DFT results

| Formula | Space group | Method | Result |
|---|---|---|---|
| K₄Ni(N₃)₆·2H₂O | P1̄ | r²SCAN | elastic constant C45 -0.9 GPa; elastic constant C46 2.6 GPa; elastic constant C56 0.5 GPa |
| F₂NiS₆ | C2/m | r2SCAN+rVV10 | elastic constant C44 7.5 GPa; elastic constant C55 30.1 GPa; elastic constant C66 13.9 GPa; elastic constant C15 34.0 GPa; elastic constant C25 -1.1 GPa; elastic constant C35 14.3 GPa |
| AgBSe₂ | C2/m | r2SCAN+rVV10 | elastic constant C11 38.3 GPa; elastic constant C12 19.2 GPa; elastic constant C13 8.7 GPa; elastic constant C22 33.9 GPa; elastic constant C23 13.8 GPa; elastic constant C33 27.9 GPa |
| Ca₂P₂Pt₅ | P4/mmm | r²SCAN | elastic constant C11 205 GPa; elastic constant C12 92.7 GPa; elastic constant C13 126 GPa; elastic constant C33 241 GPa; elastic constant C44 75.4 GPa; elastic constant C66 33.3 GPa |